{"formula": "Σ11 (995)/(-3 -3 13)[1-10] asymmetric tilt grain boundary in diamond-cubic Si", "xc": "HSE06", "remark": "from thin grains and few k-points, so it can be tenths of an eV off", "calculated band gap [eV]": 1.20, "highest occupied level relative to the bulk valence band maximum [eV]": -0.05, "lowest empty level relative to the bulk conduction band minimum [eV]": 0.04}